DFT results

crystal; space group; case; theory; surface energy σ [J/m²]
GaPb2Sb; I-42d; (116) surface; r2SCAN+rVV10; 0.5
NaLiBi; P-62m; (11-21) surface; r2SCAN+rVV10; 0.5
double perovskite Sr2NiWO6 (100) surface; I4/m; -; r2SCAN+U+rVV10; 1.4
GdNiAl2 (021) surface; Cmcm; -; r2SCAN; 1.5